First-principles data

1. extra H atom at an interstitial site near the amorphous La2O3/amorphous SiO2 interface, a-La2O3 side, 3.1 Å from interface 1, nearest neighbors 1 La and 1 O (q = +1), 3 La (q = -1): hybrid DFT (HSE06) (remark: one site in one model; a metastable level; the H stays a proton, with its electrons on the stack's own atoms; this method missed its lab check; includes rebonding) vertical level above valence band of amorphous La2O3 (charge 0 to -1) 4.89 eV, relaxation energy after the vertical transition (charge 0 to -1) 2.27 eV, vertical level above valence band of amorphous La2O3 (charge -1 to 0) 0.05 eV, relaxation energy after the vertical transition (charge -1 to 0) 2.57 eV, mass-weighted displacement ΔQ between the charge states (0/-1) 23.9 amu^½ Å